When [Ni(C5HF6O2)(H2O)4]⁺ in aqueous solution (octahedral, triplet, ligand bound by 2 carbonyl O; ligand, in any protonation state: hexafluoroacetylacetonate) is calculated with ωB97M-V/SMD//B3LYP-D4 with no outer waters, the Wiberg bond order from Ni to the ligand's carbonyl O is 0.19 and the Wiberg bond order from Ni to water is 0.16.